We ran PBEsol+DMFT on the (101̄0) surface of layered LiMoO₂ (space group R3̄m, no. 166) (6.4 Å slab) and found that its largest long-lived d-shell local moment in the paramagnetic state is 0.638 Bohr magnetons, its maximum equal-time d-shell moment is 1.820 Bohr magnetons and its mass enhancement m*/m is 1.471.
We ran HLE17 on TiMo₄ (space group R3̄m, no. 166) and found that its DOS within ~0.2 eV of EF is 0.661 states/eV per atom.
When a neutral Rb monovacancy (VRb) in RbMnAs (space group P4/nmm, no. 129) (24-atom simulation cell, with respect to the elemental phases) is calculated with LDA (remark: doubtful: it includes the strain energy of another functional's geometry), the ΔEf is 1.32 eV.
When In-site Sn (SnIn) in ordered In₀.₂₅Ga₀.₅Al₀.₂₅P (space group P3m1, no. 156) (1 out of 4) is calculated with rVV10 (remark: doubtful: it includes the strain energy of another functional's geometry), the ΔE_sub is 1.00 eV.